First-principles data

Compound	Space group	System	Theory	Phonon frequency at 50% of cumulative κ_lat (grain size 100 nm) [cm⁻¹]	Phonon frequency at 90% of cumulative κ_lat (grain size 100 nm) [cm⁻¹]
NaYS₂	R-3m	at T = 600 K	r²SCAN	89	178
MnGeSe4	P2/m	at 300 K	r2SCAN+rVV10	70	126
Sr5Si2P6	Pbam	at 300 K	r2SCAN+rVV10	74	203
Mn7SiO12	I41/acd	at 600 K	r2SCAN+U	58	259
Sr2FeScO5	Cmc21	at 300 K	r2SCAN+U	88	276
Ni₁₉Ge₁₂	C2	at T = 300 K	r²SCAN	54	175
La2ScVS6	P21/c	at 300 K	r²SCAN	57	225
MgFeP₂O₇	P-1	at T = 600 K	r2SCAN+U	78	340
Sr₃SeS₂	P-3m1	at T = 300 K	r2SCAN+rVV10	81	132
BaAlGeF	P4/nmm	at T = 600 K	r²SCAN	75	232
Sr2BiAlS5	Cmc21	at 600 K	r²SCAN	46	296
Mg₂SiSe₄	I-42m	at T = 300 K	r2SCAN+rVV10	48	134
ε-GaSe	-	at T = 300 K	r2SCAN+rVV10	65	110
olivine-type MgAl₂S₄	-	at T = 300 K	r²SCAN	88	233
In₂O(PO₄)	P-1	at T = 600 K	r²SCAN	60	357
SrZnB₂O₅	C2	at T = 600 K	r²SCAN	56	207